Computed values

1. gas-phase reaction CF3CHCHC(CF3)O → CF2CHCHC(CF3)O + F: ωB97M(2)//PBE0-D3(BJ) (remark: not checked against measurements) reaction enthalpy at 298 K 440.9 kJ/mol
2. gas-phase reaction AlH3(NEtMe2) + NH3 → AlH2(NH2)(NEtMe2) + H2: ωB97M-V//PBE0-D3(BJ) (remark: not checked against measurements) reaction enthalpy at 298 K -64.8 kJ/mol, Gibbs free energy of reaction at 298 K and 1 bar -54 kJ/mol, Gibbs free energy of reaction at 500 K and 1 bar -47 kJ/mol, Gibbs free energy of reaction at 700 K and 1 bar -42 kJ/mol
3. gas-phase reaction NbH5 + NH3 → NbH4(NH2) + H2: CCSD(T)//PBE0-D3(BJ) (remark: not checked against measurements) reaction enthalpy at 298 K -146.2 kJ/mol
4. gas-phase reaction Si(NMe2)3(StBu) → Si(NMe2)3(SH) + Me2C=CH2: PBE0-D3(BJ) (remark: not checked against measurements) reaction enthalpy at 298 K 73.4 kJ/mol, molar reaction entropy Δ_rS_m at 298 K and 1 bar 205 J/(mol K)
5. the gas-phase reaction BMe2(NEtMe) → BHMe2 + MeN=CHMe: ωB97M-V//PBE0-D3(BJ) (remark: not checked against measurements) reaction enthalpy at 298 K 207.9 kJ/mol, Gibbs free energy of reaction at 298 K and 1 bar 155 kJ/mol, Gibbs free energy of reaction at 500 K and 1 bar 117 kJ/mol, Gibbs free energy of reaction at 700 K and 1 bar 80 kJ/mol
6. gas-phase reaction SbH2(NEtMe) → SbH3 + MeN=CHMe: r2SCAN-D4//PBE0-D3(BJ) (remark: not checked against measurements) reaction enthalpy at 298 K 49.9 kJ/mol
7. gas-phase reaction SiH3(OPh) → SiH2 + phenol: ωB97M-V//PBE0-D3(BJ) (remark: not checked against measurements) reaction enthalpy at 298 K 303.8 kJ/mol, Gibbs free energy of reaction at 298 K and 1 bar 257 kJ/mol, Gibbs free energy of reaction at 500 K and 1 bar 224 kJ/mol, Gibbs free energy of reaction at 700 K and 1 bar 191 kJ/mol
8. gas-phase reaction HF + SiCl(OSiH3)3 → HCl + SiF(OSiH3)3, second reactant: a molecular model of a chloride; surface modeled: silica: ωB97M-V//ωB97X-D3(BJ) (remark: not checked against measurements) enthalpy of reaction at 298 K -52.6 kJ/mol, reaction free energy ΔG at 100 °C and 1 bar -47.0 kJ/mol, reaction free energy ΔG at 200 °C and 1 bar -45.9 kJ/mol, reaction free energy ΔG at 300 °C and 1 bar -44.9 kJ/mol, reaction free energy ΔG at 400 °C and 1 bar -44.0 kJ/mol
9. gas-phase reaction BiMe3 + HF → BiMe2F + CH4: ωB97M(2)//PBE0-D3(BJ) (remark: not checked against measurements) reaction enthalpy at 298 K -80.8 kJ/mol
10. gas-phase reaction MoF5 → MoF4 + F: RPBE//PBE0-D3(BJ) reaction enthalpy at 298 K 408.1 kJ/mol
11. the gas-phase reaction SiCl3(CH2CH2CH3) + Si(CH3)(OSiH3)3 → SiCl2(CH3)(CH2CH2CH3) + SiCl(OSiH3)3, second reactant: a molecular model of a methyl; surface modeled: a low-k organosilicate: PBE0-D3(BJ)//ωB97X-D3(BJ) (remark: not checked against measurements) enthalpy of reaction at 298 K -5.1 kJ/mol
12. gas-phase reaction CH3NHCCH → CH3NCCH + H: r2SCAN+rVV10//PBE0-D3(BJ) (remark: not checked against measurements) reaction enthalpy at 298 K 314.2 kJ/mol